Simulation summary

We ran r2SCAN+rVV10 on the reaction TiCl4 → TiCl3* + Cl* (dissociative adsorption) on MgO(100) clean surface (1.41 nm² cell) (remark: the saddle covers only part of the step) and found that its d(Ti–O) at the TS (bond formed) is 1.94 Å, its d(Cl–Mg) at the TS (bond formed) is 3.18 Å, its d(Ti–Cl) at the TS (bond cleaved) is 2.27 Å and its lower bound on the magnitude of the imaginary frequency at the transition state is 53 cm⁻¹.